Compound, Symmetry, Case, Method, Length of the most stretched Pt–Pt bond at 0% shear strain [angstrom], Length of the most stretched Pt–Pt bond at 1.4% shear strain [angstrom], Length of the most stretched Pt–Pt bond at 2.4% shear strain [angstrom], Length of the most stretched Pt–Pt bond at 3% shear strain [angstrom], Length of the most stretched Pt–Pt bond at 3.5% shear strain [angstrom], Length of the most stretched Pt–Pt bond at 3.9% shear strain [angstrom]
Pt2Si, I4/mmm, "under (010)[100] shear, all other stress components relaxed", DFT-r2SCAN, 2.788, 2.808, 2.825, 2.833, 2.841, 2.849